First-principles data

Compound	System	Theory	Slab LUMO energy relative to vacuum after the reaction step (any gaseous product removed) [eV]
OH-terminated α-cristobalite SiO2(101) with 4.9 OH nm⁻² as single silanols	reaction O-GaMe2* + glycol → O-GaMe(OCH2CH2OH)* + CH4 (co-reactant's ligand exchange; following O-H* + GaMe3 → O-GaMe2* + CH4; the grafted Ga is bonded to one O and one OH of the surface), 1.63 nm² surface cell	HSE06-D3(BJ)//r2SCAN+rVV10	-1.18